Calculated properties

crystal; system; theory; remark; saddle-point energy with respect to the gaseous reactant [eV]
the reaction CH3OH* → CH3O* + H* on Mo(110) precovered with 4.5 N(CH3)2 per nm²; 1.12 nm² cell; RPBE//rev-vdW-DF2; "the layer rearranges into a higher form than its reference, and a lower one may exist; any barrier to entering the layer is left out"; 1.05